r2SCAN+rVV10 run on a free-standing (001) film of 7 cation layers cut from monoclinic (P21/c) ZrO2, bare (remark: not checked against measurements) finished: surface stress along the cell's 5.13 Å edge (positive if tensile) = 2.79 N/m, surface stress perpendicular to the cell's 5.13 Å edge (positive if tensile) = 4.37 N/m, magnitude of the shear surface stress along the cell's 5.13 Å edge = 0.02 N/m